Simulation summary

When the platinum palladium germanide PtPdGe₂ (Pmc2₁, #26) is calculated with PET-OMAD-S (machine-learned potential), the volume per atom is 16.0 Å³ per atom.
We ran PBEsol on In₂C₃N₆ (R-3c, #167) and found that its volume per atom is 14.1 Å³ per atom.